r2SCAN gives an O atom (bonded to 2 In and 1 Zn; to 2 In and 2 Zn without the defect; 3.18 Å from the defect) at an O vacancy (charge +2; the missing O was bonded to 2 In and 1 Zn; nearest metals Zn at 2.0 Å, In at 2.0 Å, In at 2.6 Å, Ga at 3.1 Å and Ga at 3.2 Å) in a-InGaZnO₄ (cooling rate 270 K/ps) (remark: such values missed their lab check; a learned potential made the glass) a C_Q(¹⁷O) of 5.77 MHz and an EFG asymmetry parameter η of 0.38.